Simulation summary

PET-OMat-S (machine-learned potential) gives Cu8V (I4/mmm) a bulk modulus of 138 GPa. HSE12s gives Ta3NbW2Co2 (Pmm2) (remark: doubtful: a missing or small moment may come from starting with too little spin, or none) a density of states within about 0.2 eV of the Fermi level of 0.533 states/eV per atom. MACE-MPA-0 (machine-learned potential) gives NiPtW2 (I4/mmm) an energy of formation of -0.07 eV per atom. PET-OMat-S (machine-learned potential) gives Ag2LiSbSe4 (P-42m) a shear modulus (Hill average) of 4.92 GPa, a Young's modulus (Hill average) of 12.66 GPa, an elastic constant C11 of 20.55 GPa, an elastic constant C12 of 7.71 GPa, an elastic constant C13 of 3.91 GPa and an elastic constant C33 of 17.67 GPa.